When interstitial C at the Σ9 (221)[1-10] symmetric tilt grain boundary in CsCl-type NiAl (1.35 solute atoms per nm²) is calculated with PBEsol + Landauer transport (remark: the same calculation in r2SCAN missed its lab check on pure metals' clean boundaries; a lower structure may exist; may not be converged), the excess specific resistance relative to the clean boundary is 0.010 fΩ m², the specific resistance is 1.07 fΩ m², the average electron reflection coefficient is 53.3 % and the area-normalized Landauer conductance is 0.4966 ×10¹⁵ S/m².
When the splitting of molecularly adsorbed H2 into 2 H adatoms on the Si-terminated (112) facet of tetragonal-phase MoSi2 is calculated with harmonic transition-state theory on r²SCAN+rVV10//rev-vdW-DF2 (remark: the same calculation in rev-vdW-DF2 missed its lab check on barriers), the log₁₀ of the forward rate constant kf (s⁻¹) at 200 °C is 3.4, the log₁₀ of the forward rate constant kf (s⁻¹) at 300 °C is 4.5, the log₁₀ of the forward rate constant kf (s⁻¹) at 400 °C is 5.2, the log10(k_rev/s⁻¹) at 300 °C, per site at unit coverages is -2.5 and the log10 of the reaction probability per incident gas molecule at 300 °C is -7.0.
When the gas-phase reaction Zr(OEt)4 + H2S → Zr(OEt)3(SH) + EtOH is calculated with transition-state theory on PBE0-D3(BJ) (remark: not checked against measurements; the saddle lies below the separated products; the barrier from the reactants' complex may be much higher), the log10 of the effective first-order rate constant in s⁻¹ for 100 Pa of coreactant at 200 °C is 1.7, the log10 of the effective first-order rate constant in s⁻¹ for 100 Pa of coreactant at 300 °C is 1.8 and the log10 of the effective first-order rate constant in s⁻¹ for 100 Pa of coreactant at 400 °C is 1.9.
We ran r²SCAN+rVV10 on a supported Rh_6 cluster on bare TiC(100) (lowest-energy 3D or upright configuration) and found that its smallest Rh-Rh separation within the cluster is 2.50 Å, its minimum distance to surface C atoms is 1.91 Å, its net Bader charge of the cluster is -0.85 e, its cluster net spin magnetic moment from Hirshfeld analysis is 4.7 μ_B and its adhesion energy of the cluster to the support, without cluster relaxation energy (positive = attractive) is 14.31 eV.